orthorhombic Rb₂P₃N₃ (Fmmm); PET-OMAD-S (machine-learned potential) (remark: doubtful: the cell and its end members may not have kept one structure); energy of mixing from RbN3 and RbP3 in the I4/mcm structure 137.7 meV/atom
orthorhombic Rb₂P₅N (Fmmm); LDA (remark: doubtful: the cell and its end members may not have kept one structure); energy of mixing from RbN3 and RbP3 in the I4/mcm structure -15.23 meV/atom
orthorhombic Rb₂PN₅ (Fmmm); PBEsol+D3(BJ) (remark: doubtful: it includes the strain energy of another functional's geometry); energy of mixing from RbN3 and RbP3 in the I4/mcm structure 118.2 meV/atom